DFT results

Within rev-vdW-DF2, subsurface P_i at the Si/Ti-terminated C54-TiSi2(131) surface (axes a < b < c, 1.4 P atoms/nm², most stable site 2.15–4.3 Å below the surface) (remark: metastable, as a structure with a displaced host atom lies over 1 eV lower) is found to have a height of P relative to the top atomic plane of the clean surface of -3.41 angstrom, a P–Si NN distance of 2.20 angstrom, a P–Ti NN distance of 2.25 angstrom and a Bader charge on P of -1.43 e. Within rev-vdW-DF2, the transition state of P penetration into the Si-terminated tetragonal WSi2(112) surface (1.2 phosphorus atoms nm⁻², on the path linking the energetically preferred shallow (≤ 2.15 Å) and deeper (2.15–4.3 Å) subsurface positions) (remark: the saddle leads to a state with a displaced host atom) is found to have a height of P relative to the top atomic plane of the clean surface of -4.03 angstrom, a P–Si NN distance of 2.10 angstrom, a P–W NN distance of 2.19 angstrom and a Bader charge on P of -1.32 e. Within rev-vdW-DF2, atomic phosphorus on Mo(111) (P areal density 1.9 nm⁻², minimum-energy site) is found to have a height of P relative to the top atomic plane of the clean surface of 0.80 angstrom, a P–Mo NN distance of 2.46 angstrom and a Bader charge on P of -0.85 e. Within rev-vdW-DF2, the transition state of P penetration into the Si-terminated tetragonal MoSi2(112) surface (1.2 phosphorus atoms nm⁻², on the path linking the energetically preferred shallow (≤ 2.15 Å) and deeper (2.15–4.3 Å) subsurface positions) (remark: the saddle leads to a state with a displaced host atom) is found to have a height of P relative to the top atomic plane of the clean surface of -3.81 angstrom, a P–Mo NN distance of 2.28 angstrom and a Bader charge on P of -1.33 e.